Computed values

formula & space group & system & functional & remark & work function [eV] \\
\hline
hafnium mononitride & Fm-3m, #225 & freestanding [111]-oriented nanowire, 0.61 nm in diameter,, 20 atoms per repeat, as Hf10N10 & DFT (r2SCAN) & this method missed its lab check on elements' work functions; partly reconstructed from the ideal cut; magnetic here, unlike the bulk, perhaps spuriously; counted from a Fermi level inside its gap & 3.05 \\